Q: What does DFT (LDA) give for C14H12N2S4 [P-1, No. 2] (remark: doubtful: it includes the strain energy of another functional's geometry)?
A: The heat of formation is 0.0 eV/atom.

Q: What does DFT (r2SCAN) give for Sc2GaAlN4 [I-4, No. 82] (-3% [110] uniaxial strain)?
A: The c lattice constant is 9.348 Å, the density is 4.040 g/cm^3, the mean distance to the closest neighbouring atom is 1.955 Å, the shortest Ga–neighbor distance in the first coordination shell is 1.968 Å, the d_max from Ga to its first coordination shell is 1.973 Å and the mean transverse strain ε_trans is 1.078 %.

Q: What does DFT (r2SCAN) give for LuMn2Sn2 [I4/mmm, No. 139] (remark: not the ground state)?
A: The net spin moment is 1.6 μB per atom.

Q: What does DFT (r2SCAN) give for TiCoSi [Pnma, No. 62] (at p = 2 GPa)?
A: The d_max from Si to its first coordination shell is 2.613 Å and the relative volume change is -1.008 %.

Q: What does EAM (force field) give for PtNi5 [P-62m, No. 189]?
A: The lowest Γ-point phonon frequency excluding acoustic modes (imaginary reported as negative) is 120.2 cm⁻¹.

Q: What does DFT-PBEsol give for CsNa2NbO4 [I-42m]?
A: The elastic constant C33 is 50.22 GPa, the elastic constant C44 is 15.35 GPa, the νH is 0.302, the aggregate compressional wave velocity VP is 4.078 km/s, the polycrystalline shear wave velocity is 2.172 km/s and the Debye temperature derived from elastic moduli is 277.2 K.

Q: What does DFT (r2SCAN) give for TiV2Mo [Immm, No. 71]?
A: The polycrystalline shear wave velocity is 2.905 km/s and the Debye temperature derived from elastic moduli is 397.3 K.

Task: estimate the DFT (r2SCAN) result for Ca3Bi3As2PS3 [Cm, No. 8].
Answer: directional harmonic mean hole mass ⟨1/mh*⟩⁻¹ 0.473 m_0

Q: What does DD-RSH-CAM+SOC give for SbPbF7 [P-1, No. 2] (at p = 2 GPa)?
A: The calculated bandgap is 7.6 eV.

Task: estimate the DFT (r2SCAN) result for MnFePt3Ni3 [C2/m].
Answer: cell volume per atom 13 Å³ per atom

Q: What does DFT-PBEsol give for Ba2Ag2S2Se [C2/m] (remark: without LO-TO splitting)?
A: The ω_max(Γ) is 249 cm⁻¹.

Q: What does DFT (r2SCAN) give for Sn2Ge5Se7 [R-3m, No. 166]?
A: The cell length a is 4.043 Å, the c lattice constant is 69.82 Å, the density is 5.812 g/cm^3, the mean distance to the closest neighbouring atom is 2.856 Å, the shortest Ge–neighbor distance in the first coordination shell is 2.824 Å and the d_max from Ge to its first coordination shell is 2.828 Å.